{"formula": "tetragonal Li8Mg4Hg3ZnP8", "sg": "P-4, #81", "xc": "r2SCAN meta-GGA", "enthalpy of formation [eV/atom]": -0.66}
{"formula": "rhombohedral VCr2MnAl", "sg": "R3m, #160", "xc": "r2SCAN meta-GGA", "enthalpy of formation [eV/atom]": -0.22}
{"formula": "tetragonal BaSrF4", "sg": "I41/amd, #141", "xc": "r2SCAN meta-GGA", "enthalpy of formation [eV/atom]": -4.20}
{"formula": "BaDyAuSe3", "sg": "Cmcm", "xc": "r²SCAN+rVV10", "enthalpy of formation [eV/atom]": -1.76}
{"formula": "YB", "sg": "P63/mmc", "xc": "DFT-LDA", "enthalpy of formation [eV/atom]": -0.46}
{"formula": "monoclinic Hg2GeTe4", "sg": "Pc, #7", "xc": "r²SCAN+rVV10", "enthalpy of formation [eV/atom]": -0.13}
{"formula": "CrC2O4F6", "sg": "R-3m", "xc": "r²SCAN+rVV10", "enthalpy of formation [eV/atom]": -1.79}
{"formula": "trigonal Al8Hf3N12", "sg": "P31m, #157", "xc": "r2SCAN meta-GGA", "enthalpy of formation [eV/atom]": -1.57}
{"formula": "triclinic PbBi2MgTi2O9", "sg": "P1, #1", "xc": "HSEsol", "enthalpy of formation [eV/atom]": -2.25}
{"formula": "rhombohedral GaSiSe", "sg": "R-3m, #166", "xc": "r²SCAN+D4", "enthalpy of formation [eV/atom]": -0.45}
{"formula": "VTe3", "sg": "Cmcm", "xc": "r²SCAN+rVV10", "enthalpy of formation [eV/atom]": -0.25}
{"formula": "rhombohedral K2LiCoH6", "sg": "R-3m, #166", "xc": "r²SCAN+rVV10", "enthalpy of formation [eV/atom]": -0.36}
{"formula": "CaZn2Al2Ge2", "sg": "P-3m1", "xc": "r2SCAN meta-GGA", "enthalpy of formation [eV/atom]": -0.32}
{"formula": "tetragonal LiGaGe2N4", "sg": "I-42m, #121", "xc": "r²SCAN+rVV10", "enthalpy of formation [eV/atom]": -0.53}
{"formula": "triclinic BaBi2O4", "sg": "P-1, #2", "xc": "r²SCAN+rVV10", "enthalpy of formation [eV/atom]": -1.82}
{"formula": "triclinic Cs2KBa2W2O8(AsO4)", "sg": "P-1, #2", "xc": "r²SCAN0", "enthalpy of formation [eV/atom]": -2.44}
{"formula": "monoclinic Cr3O5", "sg": "C2/c, #15", "xc": "r²SCAN+U", "enthalpy of formation [eV/atom]": -2.25}
{"formula": "Cu2AsPS2", "sg": "P31", "xc": "r2SCAN meta-GGA", "enthalpy of formation [eV/atom]": -0.24}
{"formula": "AlTi3Nb2N3", "sg": "P4/mmm", "xc": "r2SCAN meta-GGA", "enthalpy of formation [eV/atom]": -1.35}
{"formula": "hexagonal InS", "sg": "P63/mmc, #194", "experiment": "InS (Pnnm): formation enthalpy = -133.9 kJ/mol (298 K)", "xc": "r2SCAN meta-GGA", "enthalpy of formation [eV/atom]": -0.71}
{"formula": "tetragonal Zn3InO4", "sg": "I-42m, #121", "xc": "r2SCAN meta-GGA", "enthalpy of formation [eV/atom]": -1.48}
{"formula": "chalcopyrite CdSiAs2", "experiment": "formation enthalpy = -74.5 kJ/mol", "xc": "HSEsol", "enthalpy of formation [eV/atom]": -0.19}
{"formula": "orthorhombic RbKAuSb", "sg": "Pmmn, #59", "xc": "r²SCAN+rVV10", "enthalpy of formation [eV/atom]": -0.57}
{"formula": "tetragonal BaAlSi", "sg": "P4/nmm, #129", "case": "nonmagnetic calculation", "xc": "rev-vdW-DF2", "enthalpy of formation [eV/atom]": -0.36}